Calculated properties

When tetragonal Au2 Cu1 (I4/mmm, no. 139) is calculated with HSE06, the electronic DOS in a window of about ±0.2 eV centered on the Fermi energy is 0.252 states/eV per atom and the mean Fermi speed is 12.55 10⁵ m/s. We ran r2SCAN on cubic Pb1 Si1 Zn1 (F$\bar{4}$3m, no. 216) and found that its cell volume per atom is 23.6 A^3/atom. We ran PET-MAD-S 1.6 (machine-learned potential) on tetragonal Ti2 Zn1 Zr3 (P4/mmm, no. 123) and found that its bulk modulus K is 87 GPa. When tetragonal Mg1 Pd2 Zn1 (P4/mmm, no. 123) is calculated with PET-OMAD-S (machine-learned potential), the cell volume per atom is 14.6 A^3/atom.